Calculated properties

orthorhombic Br₅Cs₃Li₂ (Imm2, orthorhombic) | HSE06 | computed energy band gap: 5.61 eV
Ti5NiSn2 (Pm), 119Sn Mössbauer spectrum | r2SCAN | mean IS (vs. CaSnO₃ or SnO₂): 1.56 mm/s
Rb2MnTiS4 (Fddd) | r2SCAN+rVV10 | average Bader charge of Rb: 0.84 e | average Bader charge of Mn: 1.13 e | average Bader charge of Ti: 1.76 e | average Bader charge of S: -1.14 e
MgIrGa2 (Cmcm) | r2SCAN | stiffness matrix element C11: 113 GPa | stiffness matrix element C12: 79.3 GPa | stiffness matrix element C13: 105 GPa | stiffness matrix element C22: 177 GPa | stiffness matrix element C23: 75.8 GPa | stiffness matrix element C33: 142 GPa
SrCaS2 (R-3m) | r2SCAN+rVV10 shifted to the HSE06 gap | direct absorption onset at α = 1 μm⁻¹: 4.09 eV | computed absorption edge offset above E_g: 0.71 eV | direct absorption onset at α = 10 μm⁻¹: 4.20 eV | optical absorption coefficient for vertical transitions at a wavelength of 589 nm: 0.00 per μm | maximum theoretical PV efficiency for a 0.5-micrometer-thick absorber (direct absorption only): 0.0 %
SrAgF5 (C2/c) | HSE06 | computed smallest direct gap: 2.02 eV
triclinic Cu₂LaNi (P1̄, triclinic) | r2SCAN | Ni quadrupolar coupling magnitude: 26.7 MHz | highest Ni NQR frequency: 13.7 MHz
RhPtCuSn (F-43m), 119Sn Mössbauer spectrum | r2SCAN | Sn Mössbauer isomer shift with respect to CaSnO₃ or SnO₂: 1.18 mm/s | ΔE_Q(Sn): 0.00 mm/s
tetragonal BeCuP (P4/nmm, tetragonal) | r2SCAN | density of states effective mass for electrons: 0.58 m_0 | effective density of states in the conduction band at room temperature: 1.1e+19 cm^-3 | E_CB2 − E_CB1: 0.75 eV | m_h: 0.22 m_0 | m*_DOS,h: 0.48 m_0 | VB effective density of states at room temperature: 8.4e+18 cm^-3
orthorhombic BaFeN₃ (Cmcm, orthorhombic) | r2SCAN | density of states effective mass for electrons: 2.0 m_0 | effective density of states in the conduction band at room temperature: 7.2e+19 cm^-3 | energy separation to the next conduction band of the same spin: 0.41 eV | m_h: 2.9 m_0 | m*_DOS,h: 5.8 m_0 | VB effective density of states at room temperature: 3.5e+20 cm^-3
monoclinic ClH₂O₂Yb (P2₁/m, monoclinic) | r2SCAN+rVV10 | ytterbium 5d occupation number per atom: 1.2 | centre of gravity of the occupied Yb 5d states with respect to the top of the valence band: -3.10 eV | ytterbium 4f occupation number per atom: 13 | centre of gravity of the occupied Yb 4f states with respect to the top of the valence band: -1.50 eV | oxygen 2p occupation number per atom: 5.0 | centre of gravity of the occupied O 2p states with respect to the top of the valence band: -3.05 eV
orthorhombic CI₁₄Zr₆ (Cmce, orthorhombic) | r2SCAN+rVV10 | density of states effective mass for electrons: 0.89 m_0 | effective density of states in the conduction band at room temperature: 2.1e+19 cm^-3 | E_CB2 − E_CB1: 0.08 eV | m_h: 2.5 m_0 | m*_DOS,h: 2.5 m_0 | VB effective density of states at room temperature: 1e+20 cm^-3